First-principles data

| crystal | space group | case | theory | remark | ΔE for site exchange of a nearby atom pair [eV] |
|---|---|---|---|---|---|
| hexagonal Laves phase Fe2Nb | - | Fe and Nb on each other's sites, charge: 0 | r²SCAN | - | 0.70 |
| purple gold (AuAl2) | - | Al and Au on each other's sites, charge: 0 | r²SCAN | - | 2.13 |
| stannite-type copper zinc tin sulfide | - | Cu and Zn on each other's sites, charge: 0 | r²SCAN | - | 0.20 |
| zinc-blende boron phosphide | F-43m, no. 216 | B and P on each other's sites, charge: 0 | r²SCAN | - | 2.58 |
| BiNiLa2 | Pnma, no. 62 | Bi and Ni on each other's sites, charge: 0 | r²SCAN+rVV10 | - | 2.40 |
| Al23V4 | P6_3/mmc, no. 194 | Al and V on each other's sites, charge: 0 | r²SCAN | - | 1.23 |
| Ag4Ba4Si2Te9 | Pbam, no. 55 | Ag and Te on each other's sites, charge: 0 | r²SCAN+rVV10 | - | 2.15 |
| strontium trisulfide | P-42_1m, no. 113 | S and Sr on each other's sites, charge: 0 | r²SCAN | ends as another defect, in which an exchanged atom lies far from the site that it was given | 2.93 |
| bismuthinite (bismuth(III) sulfide) | Pnma, no. 62 | Bi and S on each other's sites, charge: 0 | r²SCAN+rVV10 | - | 3.18 |
| Ti2Rh | I4/mmm | Rh and Ti on each other's sites, charge: 0 | r²SCAN | - | 1.86 |
| Mn23C6 | Fm-3m, no. 225 | C and Mn on each other's sites, charge: 0 | r²SCAN | ends as another defect, in which an exchanged atom lies far from the site that it was given | 4.01 |
| NiTi3S6 | R-3 | Ni and Ti on each other's sites, charge: 0 | r²SCAN | - | 0.94 |
| PtLaCa2Sr | P4/mmm, no. 123 | Ca and Sr on each other's sites, charge: 0 | r²SCAN | - | 0.22 |
| Co2NiIrAl4 | R-3m | Ir and Ni on each other's sites, charge: 0 | r²SCAN | - | 0.05 |
| Cr2GaC | P63/mmc | Cr and Ga on each other's sites, charge: 0 | r²SCAN | - | 2.32 |
| Au2PtSc8 | C2/m, no. 12 | Au and Pt on each other's sites, charge: 0 | r²SCAN | - | 0.17 |
| OsZrP | P-62m, no. 189 | Os and Zr on each other's sites, charge: 0 | r²SCAN | - | 3.29 |
| 1T'-tantalum ditelluride | C2/m, no. 12 | Ta and Te on each other's sites, charge: 0 | r²SCAN+rVV10 | ends as another defect, in which an exchanged atom lies far from the site that it was given | 3.82 |
| Co9YSi4 | I4/mcm, no. 140 | Co and Si on each other's sites, charge: 0 | r²SCAN | - | 1.02 |
| Ga2SbAs | I-42d, no. 122 | As and Sb on each other's sites, charge: 0 | r²SCAN+rVV10 | - | 0.14 |
| Sc4HfN5 | Immm | Hf and Sc on each other's sites, charge: 0 | r²SCAN | - | -0.14 |
| MgCu2-type Al2Sc | - | Al and Sc on each other's sites, charge: 0 | r²SCAN | - | 2.96 |
| TaZrN | P4/nmm, no. 129 | Ta and Zr on each other's sites, charge: 0 | r²SCAN | - | 2.22 |
| dolomite-type CaSnB2O6 | - | Ca and Sn on each other's sites, charge: 0 | r²SCAN | - | 2.81 |